## monoclinic BiSn₂SbSe₄S [#8]
HSE06 results
remark: doubtful: it includes the strain energy of another functional's geometry
energy of mixing from Sn2BiSbSe5 and Sn2BiSbS5 in the Cm structure: 14.23 meV/atom

## monoclinic BiSn₂SbSe₂S₃ [#8]
PBE0 results
remark: doubtful: it includes the strain energy of another functional's geometry
energy of mixing from Sn2BiSbSe5 and Sn2BiSbS5 in the Cm structure: -4.150 meV/atom